Simulation summary

## low-cristobalite SiO₂ (101) facet terminated by single silanols at 4.9/nm², Zr atom (in C6H20HfN3O3Zr; bonded to 2 O and 3 N) of the adsorbed product of the step Hf-O-H* + Zr(NMe2)4 → Hf-O-Zr(NMe2)3* + HNMe2 (earlier: HfCl4 binds at O-H and loses Cl as HCl, then H2O replaces the grafted group's Cl with OH, releasing HCl (three times)), coverage 0.61 × 10¹⁴ cm⁻²
r2SCAN+rVV10 results
remark: the product may have lower forms
minimum bond distance r_min(Zr–O): 2.02 Å
longest Zr–O bond length: 2.38 Å
minimum bond distance r_min(Zr–N): 2.04 Å
longest Zr–N bond length: 2.18 Å
vertical offset Δz from the highest non-H atom of the pre-adsorption surface: 2.7 Å

## bare m-ZrO₂(1̄11) surface, surface Zr atom (bonded to 6 O, and to N of the adsorbate; 1.1 Å below the adsorbate-free surface's top heavy atom) beside intact adsorbed aniline, coverage 0.75 × 10¹⁴ cm⁻²
r2SCAN+rVV10 results
minimum bond distance r_min(Zr–O): 2.08 Å
longest Zr–O bond length: 2.31 Å
zirconium–nitrogen bond distance to the adsorbate: 2.48 Å